Simulation summary

| Formula | Case | Method | Remark | min E_seg vs. substitutional solute in bulk Cu (E_seg < 0: segregation favored) [eV] |
|---|---|---|---|---|
| Co at the Σ9 (221)[1-10] symmetric tilt grain boundary in fcc Cu | one solute atom per 0.77 nm² | PBEsol | the same calculation in r2SCAN missed its lab check | 0.00 |